Crystal; Symmetry; Case; Method; Computed band gap [eV]
CaCd₂As₂; P-3m1, No. 164; at the lattice parameters of CaCd₂Sb₂; LDA; 0.00